Calculated properties

ordered GaSc₀.₅Al₁.₅N₂P in No. 8, +1% biaxial strain in the (001) plane by DFT (r2SCAN) → calculated minimum vertical band gap 0.340 eV
BeRbAs in No. 194 by DFT (PBEsol) → cell volume per atom 24 Å3/atom